Computed values

[r2SCAN+DMFT at 600 K with no U on the anions] Ge2V2O7 (space group #15): E(α = 5 μm⁻¹) in DMFT (insulator) = 2.0 eV, DMFT solar absorptance of an insulating film 200 nm thick = 40 %, optical absorption coefficient α at λ = 633 nm (DMFT) = 4.9 per μm, R(633 nm) from DMFT = 13 %, PM-state gap in the DMFT optical-response calculation = 1.3 eV
[r2SCAN+DMFT at 600 K with no U on the anions] Mg3VO4 (space group P2/c): E(α = 5 μm⁻¹) in DMFT (insulator) = 4.4 eV, share of incident solar energy absorbed by a 200 nm thin film in DMFT = 2 %, optical absorption coefficient α at λ = 633 nm (DMFT) = 0.0 per μm, R(633 nm) from DMFT = 9 %, PM-state gap in the DMFT optical-response calculation = 2.5 eV
[PBEsol+DMFT at 600 K with no U on the anions] CrVO4-type FeVO4: E(α = 5 μm⁻¹) in DMFT (insulator) = 2.4 eV, optical absorption coefficient α at λ = 633 nm (DMFT) = 0.0 per μm, R(633 nm) from DMFT = 18 %, PM-state gap in the DMFT optical-response calculation = 2.3 eV, share of incident solar energy absorbed by a 200 nm thin film in DMFT = 20 % [experiment: FeVO4 (phase I, P-1): band gap 2.1 eV]
[r2SCAN+DMFT at 600 K with no U on the anions] La2NiO4 (space group #138): E(α = 5 μm⁻¹) in DMFT (insulator) = 3.7 eV, share of incident solar energy absorbed by a 200 nm thin film in DMFT = 4 %, optical absorption coefficient α at λ = 633 nm (DMFT) = 0.1 per μm, R(633 nm) from DMFT = 15 %
[PBEsol+DMFT at 600 K with no U on the anions] SrCo2(AsO4)2 (space group #2): E(α = 5 μm⁻¹) in DMFT (insulator) = 4.0 eV, optical absorption coefficient α at λ = 633 nm (DMFT) = 0.0 per μm, R(633 nm) from DMFT = 10 %, PM-state gap in the DMFT optical-response calculation = 2.2 eV, share of incident solar energy absorbed by a 200 nm thin film in DMFT = 2 %